DFT results

BiZn$_2$CdSb (space group #164), 2/2 superlattice; HSE06; calculated energy gap: 0.00 eV
GaNi$_4$Sr$_2$Ge (space group #11), 2/2 superlattice; r²SCAN; calculated energy gap: 0.00 eV
Au$_2$Ti (space group #191); WC; calculated energy gap: 0.00 eV
KNaNbCl2Br4 (space group Cm), 1 + 1 superlattice; PBEsol; calculated energy gap: 0.00 eV
TiHfGe$_2$O$_8$ (space group #13), 2/2 superlattice; MS2; calculated energy gap: 2.99 eV
antifluorite dimagnesium carbide; PBEsol+D3; calculated energy gap: 0.69 eV
InNi$_2$Pr (space group #51); PBEsol; calculated energy gap: 0.00 eV
Ir$_3$Co$_3$Ti$_2$ (space group #166), 2/2 superlattice; SOGGA; calculated energy gap: 0.00 eV
AlGaSe2Te (space group R3m); B3LYP (remark: doubtful); calculated energy gap: 1.18 eV
Ru$_3$AsP (space group #156), 3/3 superlattice; HSE06; calculated energy gap: 0.00 eV
ZrV2Mn (space group P4/mmm); LDA; calculated energy gap: 0.00 eV
Sn$_2$Ca$_4$SrBa$_3$Si$_2$ (space group #1), 2/2 superlattice; HSEsol; calculated energy gap: 0.66 eV